Simulation summary

At the r2SCAN+rVV10 level, the reaction C2H5O* → C2H5* + O* at a full inhibitor layer of ethanol (bound by EtOH → C2H5O* + ½ H2; 4.7 per nm²) on Cu(111) (clean surface) (in-plane cell area 1.48 nm²) (remark: this method missed its lab check on layers' densities and losses; the products may lie far above their lowest places) shows a reaction energy ΔE, products in the adsorbed state of 0.94 eV. According to r2SCAN+rVV10 on rescaled r2SCAN geometries, F bound to the N vacancy in Ta2N in P-31m (energetically preferred site on the N sublattice) (remark: not checked against measurements; includes the vacancy's move to another kind of site) has a log10 of the vacancy concentration per host atom required to trap 50% of the F at 100 °C of -12.7, a log10 of the vacancy concentration per host atom required to trap 50% of the F at 400 °C of -7.3 and a log10 of the vacancy concentration per host atom required to trap 50% of the F at 800 °C of -4.8. At the r2SCAN level, an ordinary silicon-silicon bond near the boundary between nitridated SiO2 and the Si(001) surface (1.2 Å into the Si from interface 1, total charge 0, reaction: Si-Si + H2 → Si-H + H-Si) (remark: one path at one site in one model; not checked against measurements) shows a ΔE‡ (forward) of 2.16 eV, a reverse energy barrier of 1.17 eV and an energy of the final state relative to the initial state of 0.98 eV. According to rev-vdW-DF2, Si2H6* + Cl* → SiH3SiH2* + HCl* on Si-terminated RhSi(011) (MnP-type, b < a < c) (remark: this method missed its lab check; a lower minimum lies just before the saddle; further bonds break past the saddle) has an activation energy relative to the separately adsorbed reactants of 1.05 eV.